[transition-state theory on optB88-vdW//r2SCAN+rVV10] OH-covered m-HfO₂(1̄11) (terminal hydroxyls: 2.3 nm⁻², bridging hydroxyls: 2.3 nm⁻²), HfCl4 adsorbed on a full inhibitor layer of (dimethylamino)trimethylsilane (bound by SiMe3(NMe2) + H* → SiC3H9* + C2H7N; 3.1 per nm²), less one molecule per cell,, supercell area 1.31 nm², p_gas = 10 Pa (remark: not checked against measurements; the reference layer relaxed to a lower form; with estimated vibrations): log10 of the equilibrium fractional coverage by the intact molecule at 250 °C, ignoring reactions = 0.0
[rev-vdW-DF2//r2SCAN+rVV10] bare Ru(0001) surface, reaction Ru(EtCp)2 → C14H17Ru* + H* (by C-H scission; Ru(EtCp)2 = bis(ethylcyclopentadienyl)ruthenium) at a full inhibitor layer of imidazole (bound by imidazole → C3H3N2* + ½ H2; 4.4 per nm²), 1.57 nm² surface unit cell (remark: not checked against measurements; the inhibitors move aside, over an unknown barrier): ΔE, separated reactants → adsorbed products = 1.04 eV
[transition-state theory on rev-vdW-DF2//r2SCAN+rVV10] a-Al₂O₃ (7.2 OH/nm²), reaction O-H* + MoCl5 → O-MoCl4* + HCl at a full inhibitor layer of benzoic acid (bound by PhCOOH + OH* → C7H5O2* + H2O; 4.5 per nm²), less one molecule per cell,, supercell area 1.11 nm², p_gas = 10 Pa (remark: not checked against measurements; an unconfirmed saddle; one patch of a glass that a learned potential made; other bonds change too; the slab has a lower form; with estimated vibrations): Arrhenius activation energy for reaction from the adsorbed state (400 °C) = 0.69 eV, log10 of the forward rate constant from the adsorbed state (s⁻¹) at 400 °C = 6.2, base-10 logarithm of the reverse rate coefficient in s⁻¹ at 400 °C = 7.6, log10 of the reaction probability at 400 °C = -6.3
[rev-vdW-DF2//r2SCAN+rVV10] clean TiN(100) surface, reaction Co(CO)3(NO) → O* + C3CoNO3* at a full inhibitor layer of butanethiol (bound by BuSH → C4H9S* + ½ H2; 5.6 per nm²), 1.78 nm² surface unit cell (remark: not checked against measurements; the inhibitors move aside, over an unknown barrier; the reference layer relaxed to a lower form): ΔE, separated reactants → adsorbed products = 1.28 eV